Compound & Case & Functional & Remark & ¹⁷O QCC (C_Q) [MHz] & Asymmetry parameter of the nuclear quadrupole interaction \\
\hline
InGaZnO$_4$ in a low-density amorphous state at 4.75 g/cm³ & O atom (bonded to 2 Ga and 1 Zn; 3.15 Å from the defect) at interstitial H (charge +1; as a hydroxyl; nearest metals Ga at 2.4 Å, In at 2.7 Å, Ga at 3.3 Å, Zn at 3.5 Å and Ga at 3.7 Å) & r2SCAN & such values missed their lab check; a learned potential made the glass & 4.84 & 0.26 \\